B1-phase ZnO with Li occupying 8.33% and Al occupying 8.33% of cation sites (zero pressure, one Zn40Li4Al4O48 SQS) was studied in GGA-PBEsol (remark: not checked against measurements), where its unit-cell parameter a equals 4.232 Å.

Within rev-vdW-DF2, the reaction SiClCH3* → CH3* + SiCl* on Mo/Si-terminated tetragonal MoSi2(110) is found to have a TS C···Si distance (bond cleavage) of 2.45 Å, a ν_imag of the transition state (magnitude, slab frozen) of 225 1/cm, a net charge on the adsorbate at the saddle point (Bader partitioning) of -0.57 e and a ZPE correction to Ea,fwd of -0.03 eV.

A Zn atom (bonded to 4 O; to 3 O without the defect; 2.95 Å from the defect) at an O vacancy holding one H (charge +1; as H on metal; the missing O was bonded to 2 Ga and 1 Zn; nearest metals Ga at 1.8 Å, Ga at 2.7 Å, Zn at 3.0 Å, Zn at 3.5 Å and Ga at 3.6 Å) in amorphous Ga-Zn oxide (Ga:Zn = 1:1) was studied in LAK on r2SCAN geometries (remark: such values missed their lab check; a learned potential made the glass), where its ⁶⁷Zn C_Q equals -28.3 MHz.

A platinum interstitial defect (Pt(i)) in magnesium aluminate spinel was studied in DD-RSH-CAM (remark: a lower state may be missing; a charge may not be stable; the carriers may be the host's own; a further charge may be stable; this method missed its lab check), where its most positive stable charge state equals 5 e.